Compound; System; Method; Remark; Result
clean (111) surface of Rh; reaction AlHMe2 → AlMe2* + H* (dissociative adsorption), slab model with a 0.99 nm² lateral cell; r2SCAN+rVV10; "r2SCAN+rVV10's magnetism here may be an artefact; the saddle covers only a later part of the step"; "zero-point correction to the activation barrier (from the start of the path) -0.05 eV; zero-point correction to the transition-state energy (relative to the separated reactants) -0.01 eV"
ferroelectric orthorhombic (Pca2_1) Hf0.5Zr0.5O2 with 6.25% uncompensated oxygen vacancies (per O site); fully relaxed, single Hf16Zr16O60 SQS; DFT (r2SCAN); not checked against measurements; "lattice constant a 5.259 Å; lattice constant b 5.054 Å; lattice constant c 5.038 Å"